{"compound": "aqueous conversion of [Zr(OH)4(H2O)2] and C6H5NO2 into [Zr(C6H4NO2)(OH)3(H2O)] with elimination of 2 H2O", "system": "ligand, in any protonation state: picolinate", "method": "r2SCAN-D4/SMD//B3LYP-D4 with 12 explicit outer waters", "remark": "not checked against measurements, and ωB97M-V/SMD's mean absolute error on binding constants is 2.5 log units", "logarithm of the equilibrium constant (log_10 K) at 25 °C": 5.9}
{"compound": "aqueous speciation reaction [Sn(H2PO4)(OH)3(H2O)2] + H3PO4 = [Sn(H2PO4)2(OH)2(H2O)2] + H2O", "system": "ligand, in any protonation state: phosphate", "method": "PBE0-D3(BJ)/SMD//B3LYP-D4 with 12 explicit outer waters", "remark": "not checked against measurements, and ωB97M-V/SMD's mean absolute error on binding constants is 2.5 log units", "logarithm of the equilibrium constant (log_10 K) at 25 °C": 1.6}
{"compound": "aqueous speciation reaction [RuO(OH)4] + C3H4O4 = [RuO2(C3H3O4)(OH)(H2O)] + H2O", "system": "ligand, in any protonation state: malonate", "method": "r2SCAN-D4/SMD//B3LYP-D4 with no outer waters", "remark": "not checked against measurements, and ωB97M-V/SMD's mean absolute error on binding constants is 9.3 log units", "logarithm of the equilibrium constant (log_10 K) at 25 °C": -1.6}
{"compound": "aqueous speciation reaction [Hf(OH)4(H2O)2] + C6H6O = [Hf(C6H5O)(OH)3(H2O)2] + H2O", "system": "ligand, in any protonation state: phenolate", "method": "PBE0-D3(BJ)/SMD//B3LYP-D4 with 12 explicit outer waters", "remark": "not checked against measurements, and ωB97M-V/SMD's mean absolute error on binding constants is 2.5 log units", "logarithm of the equilibrium constant (log_10 K) at 25 °C": 2.0}
{"compound": "conversion of [MoO4]²⁻ and H3PO4 to [MoO3(HPO4)]²⁻ and H2O in the aqueous phase", "system": "ligand, in any protonation state: phosphate", "method": "ωB97M-V/SMD//B3LYP-D4 with no outer waters", "remark": "not checked against measurements, and ωB97M-V/SMD's mean absolute error on binding constants is 9.3 log units", "logarithm of the equilibrium constant (log_10 K) at 25 °C": 9.4, "Δ_rG⦵(25 °C) [kJ/mol]": -53.5}
{"compound": "the aqueous equilibrium [TaO(C6H4O2)(OH)2(H2O)]⁻ + C6H6O2 ⇌ [Ta(C6H4O2)2(OH)2]⁻ + 2 H2O", "system": "ligand, in any protonation state: catecholate", "method": "r2SCAN-D4/SMD//B3LYP-D4 with no outer waters", "remark": "not checked against measurements, and ωB97M-V/SMD's mean absolute error on binding constants is 9.3 log units", "logarithm of the equilibrium constant (log_10 K) at 25 °C": 8.3}
{"compound": "aqueous complexation of [Ge(OH)4] by C6H5NO2 to produce [Ge(C6H4NO2)(OH)3(H2O)]", "system": "ligand, in any protonation state: picolinate", "method": "ωB97M-V/SMD//B3LYP-D4 with no outer waters", "remark": "not checked against measurements, and ωB97M-V/SMD's mean absolute error on binding constants is 9.3 log units", "logarithm of the equilibrium constant (log_10 K) at 25 °C": -1.3, "Δ_rG⦵(25 °C) [kJ/mol]": 7.2}
{"compound": "the aqueous equilibrium [CrO2(OH)2] + C2H5NO2 ⇌ [CrO3(C2H5NO2)] + H2O", "system": "ligand, in any protonation state: glycinate", "method": "PBE0-D3(BJ)/SMD//B3LYP-D4 with 12 explicit outer waters", "remark": "not checked against measurements, and ωB97M-V/SMD's mean absolute error on binding constants is 2.5 log units; a species often fell apart among outer waters", "logarithm of the equilibrium constant (log_10 K) at 25 °C": 4.8}
{"compound": "aqueous equilibrium [TaO(OH)4(H2O)]⁻ + C2H5NO2 ⇌ [TaO(C2H4NO2)(OH)3]⁻ + 2 H2O", "system": "ligand, in any protonation state: acetohydroxamate", "method": "ωB97M-V/SMD//B3LYP-D4 with no outer waters", "remark": "not checked against measurements, and ωB97M-V/SMD's mean absolute error on binding constants is 9.3 log units", "logarithm of the equilibrium constant (log_10 K) at 25 °C": 8.4, "Δ_rG⦵(25 °C) [kJ/mol]": -47.7}
{"compound": "aqueous equilibrium [As(C3H2O4)(OH)4]⁻ + C3H4O4 ⇌ [As(C3H3O4)2(OH)4]⁻", "system": "ligand, in any protonation state: malonate", "method": "ωB97M-V/SMD//B3LYP-D4 with 12 explicit outer waters", "remark": "not checked against measurements, and ωB97M-V/SMD's mean absolute error on binding constants is 2.5 log units", "logarithm of the equilibrium constant (log_10 K) at 25 °C": -0.3, "Δ_rG⦵(25 °C) [kJ/mol]": 1.7}
{"compound": "[Zr(OH)2(H2O)6]²⁺ + C9H7NO = [Zr(C9H6NO)(OH)(H2O)4]²⁺ + 3 H2O (aqueous)", "system": "ligand, in any protonation state: 8-hydroxyquinolinate", "method": "r2SCAN-D4/SMD//B3LYP-D4 with 12 explicit outer waters", "remark": "not checked against measurements, and ωB97M-V/SMD's mean absolute error on binding constants is 2.5 log units", "logarithm of the equilibrium constant (log_10 K) at 25 °C": 6.6}
{"compound": "aqueous speciation reaction [MoO(OH)3(H2O)] + C4H6O6 = [MoO(C4H4O6)(OH)(H2O)2] + H2O", "system": "ligand, in any protonation state: L-tartrate", "method": "r2SCAN-D4/SMD//B3LYP-D4 with no outer waters", "remark": "not checked against measurements, and ωB97M-V/SMD's mean absolute error on binding constants is 9.3 log units", "logarithm of the equilibrium constant (log_10 K) at 25 °C": 4.1}